Calculated properties

[r2SCAN meta-GGA] Ta7Pd6 (space group R-3m, rhombohedral): density of electronic states g(E) within roughly 0.4 eV on either side of the Fermi level = 0.843 states/eV per atom, VRH shear modulus G = 99.84 GPa, Young's modulus (Voigt–Reuss–Hill average) = 261.5 GPa, single-crystal elastic constant C11 = 392.2 GPa, single-crystal elastic constant C12 = 153.1 GPa, single-crystal elastic constant C13 = 145.5 GPa
[rVV10] TiWAl10 (space group P312, trigonal), +1% biaxial strain in the (0001) plane: density of electronic states g(E) within roughly 0.4 eV on either side of the Fermi level = 0.513 states/eV per atom
[optB88-vdW] CrTa4ZrB6 (space group P2/m): density of electronic states g(E) within roughly 0.4 eV on either side of the Fermi level = 0.299 states/eV per atom
[DFT-LDA] Pd4AgAu2 (space group C2/m, monoclinic): density of electronic states g(E) within roughly 0.4 eV on either side of the Fermi level = 1.101 states/eV per atom
[DFT (PBEsol)] Sr4ZnCd (space group P4/nmm, tetragonal), on the lattice of Ba4ZnCd: density of electronic states g(E) within roughly 0.4 eV on either side of the Fermi level = 0.947 states/eV per atom
[DFT (PBEsol)] Cu2ZnPbTe4 (space group Aem2, orthorhombic): density of electronic states g(E) within roughly 0.4 eV on either side of the Fermi level = 0.438 states/eV per atom
[DFT (PBEsol)] Ni9ZnSn2 (space group P4/mmm): density of electronic states g(E) within roughly 0.4 eV on either side of the Fermi level = 1.062 states/eV per atom, degree of spin polarisation around EF = -20.09 %, largest atomic spin magnetic moment = 0.407 μB
[HSE06 hybrid DFT] CrV2CN2 (space group Fmmm): density of electronic states g(E) within roughly 0.4 eV on either side of the Fermi level = 0.205 states/eV per atom, degree of spin polarisation around EF = 11.03 %, largest atomic spin magnetic moment = 2.077 μB
[r2SCAN meta-GGA] Co5Pd2Ni5 (space group C2/m, monoclinic), -3% biaxial strain in the (010) plane: density of electronic states g(E) within roughly 0.4 eV on either side of the Fermi level = 0.852 states/eV per atom, degree of spin polarisation around EF = -68.72 %, largest atomic spin magnetic moment = 2.016 μB, strain-induced change in total energy = 21.19 meV per atom, average in-plane normal stress (+ tensile, − compressive) = -10.39 GPa
[DFT (PBEsol)] V2CoPd9 (space group P4/mmm, tetragonal): density of electronic states g(E) within roughly 0.4 eV on either side of the Fermi level = 1.228 states/eV per atom, degree of spin polarisation around EF = 0.86 %, largest atomic spin magnetic moment = 2.055 μB
[DFT (PBEsol)] LiNiS2 (space group C2/m, monoclinic), at 6 GPa: density of electronic states g(E) within roughly 0.4 eV on either side of the Fermi level = 0.587 states/eV per atom
[rMS-RPBEl] NbPt4Se8Te2 (space group P3m1), +2.4% biaxial strain in the (0001) plane: density of electronic states g(E) within roughly 0.4 eV on either side of the Fermi level = 0.355 states/eV per atom
[r2SCAN meta-GGA] Hf2IrPdSi2 (space group Pmn21): density of electronic states g(E) within roughly 0.4 eV on either side of the Fermi level = 0.473 states/eV per atom, ΔE vs. P21/c order = 8.584 meV per atom
[DFT (PBEsol)] Ir3Rh3Pt2Al8 (space group Fmm2, orthorhombic), Fmm2 order with 57% unlike pairs: density of electronic states g(E) within roughly 0.4 eV on either side of the Fermi level = 0.268 states/eV per atom
[r²SCAN+rVV10] Zr4S5Te3 (space group Pm), on the lattice of Pt4S5Te3 (remark: doubtful: a control may not isolate what it is meant to, or may not be quite as described): density of electronic states g(E) within roughly 0.4 eV on either side of the Fermi level = 0.199 states/eV per atom
[DFT (PBEsol)] Fe5GaIn2 (space group P4/mmm), at 10 GPa: density of electronic states g(E) within roughly 0.4 eV on either side of the Fermi level = 0.980 states/eV per atom, degree of spin polarisation around EF = -44.93 %, largest atomic spin magnetic moment = 2.608 μB